PBEsol on HSE06 geometries predicts that the Au_Si-Na_i associate in c-silicon (charge +1, spin 1/2, about Cs symmetry) (remark: the ground state is unsure) has a total spin-up minus spin-down population of the Au atoms of 0.12 electrons, a total spin-up minus spin-down population of the Na atoms of 0.01 electrons and a total spin-up minus spin-down population of the Si atoms of 0.87 electrons.